Computed values

compound, space group, case, theory, result
Mg2HgZn2Te5, R3m, at 0.5 GPa, DFT (r2SCAN), wavenumber of the lowest-lying optical phonon at the Brillouin zone centre (negative if imaginary) 17.42 cm-1
tetragonal Al3PAs2, I-4m2, under 2 GPa pressure, DFT (r2SCAN), "wavenumber of the lowest-lying optical phonon at the Brillouin zone centre (negative if imaginary) 97.98 cm-1; orientation-averaged phonon thermal conductivity at 300 K 60.80 W m⁻¹ K⁻¹; phonon thermal conductivity κph in the plane normal to c at 300 K 66.40 W m⁻¹ K⁻¹; κl,avg (300 K, no isotope scattering) 60.80 W m⁻¹ K⁻¹"
Na4H2O2BrCl, Pm, -, PET-OMat-S (machine-learned potential), wavenumber of the lowest-lying optical phonon at the Brillouin zone centre (negative if imaginary) 65.72 cm-1
orthorhombic ordered EuSe0.5Te0.5, Pmmn, -, PET-OMat-S (machine-learned potential), wavenumber of the lowest-lying optical phonon at the Brillouin zone centre (negative if imaginary) 49.72 cm-1
tetragonal potassium pentafluoroaluminate, P4/mmm, -, DFT (r2SCAN), wavenumber of the lowest-lying optical phonon at the Brillouin zone centre (negative if imaginary) 99.02 cm-1; average high-frequency dielectric constant 1.808; long-wavelength refractive index n∞ averaged over polarisation directions 1.345; extraordinary minus ordinary refractive index 0.023
rhombohedral BiAlSe3, R3m, -, MACE-MPA-0+D3(BJ) (machine-learned potential), wavenumber of the lowest-lying optical phonon at the Brillouin zone centre (negative if imaginary) 48.98 cm-1
monoclinic ordered Zn0.25Cd0.75S0.25Se0.5Te0.25, Cm, +1% strain applied along the [010] axis, DFT (r2SCAN), wavenumber of the lowest-lying optical phonon at the Brillouin zone centre (negative if imaginary) 33.11 cm-1
trigonal WReS3Te, P3m1, -, r²SCAN+D3(BJ), wavenumber of the lowest-lying optical phonon at the Brillouin zone centre (negative if imaginary) 21.52 cm-1